quartz (silicon(IV) oxide) (space group #154), (As(Si) + B(Si)) complex, charge 0, C1 symmetry, local vibrational mode: the 3rd highest of 3, in a phonon gap by r2SCAN (remark: the structure may be metastable in r2SCAN) → angle of the motion from the c axis (for the defect's B) 67 degrees